At the r2SCAN level, an O atom (bonded to 1 In, 1 Ga and 1 Zn; 3.84 Å from the defect) at an O vacancy (charge 0; the missing O was bonded to 1 Ga and 3 Zn; nearest metals Zn at 1.4 Å, Ga at 1.6 Å, Zn at 2.4 Å, Zn at 2.6 Å and Zn at 3.3 Å) in amorphous In-Ga-Zn oxide (In:Ga:Zn = 1:3:6) (remark: not checked against measurements; a learned potential made the glass; includes a lasting rearrangement of the glass; with the core hole its sign may differ) shows an O 1s BE shift (initial state only) vs. mean O BE of the defect-free film of -0.28 eV and an initial-state oxygen 1s core-electron binding energy minus that of the same atom without the defect of -0.02 eV.
According to PBEsol ΔSCF on r²SCAN+rVV10 geometries, an N atom (in C16H41HfN4; bonded to H, 2 C and Hf) of reacted Hf(NEt2)4 (turned into C16H41HfN4 (with H from the slab, on O)) on Al<sub>2</sub>O<sub>3</sub> (amorphous, 7.2 surface OH per nm²) (θ = 0.45 nm⁻²) (remark: its lab check passed, but had no case like this; one small patch, and a learned potential made the glass; the surface is metastable, as it has a lower form; other products may be lower) has a N 1s binding energy (referenced to the vacuum level of the adsorbate-free surface, calibrated to one measured line) of 404.27 eV.